HSE06-D3(BJ)//r²SCAN+rVV10 gives a neutral Te atom on Si's site in H-covered Si(001)-2×1, strained by −3.0% in its plane (2.22 nm² cell) (remark: r2SCAN+rVV10 missed its lab check; includes a rearrangement of the surface; its electronic state is in doubt) a segregation energy from the ninth atomic layer to the third atomic layer (under a dimer row) (negative if favourable) of -0.58 eV.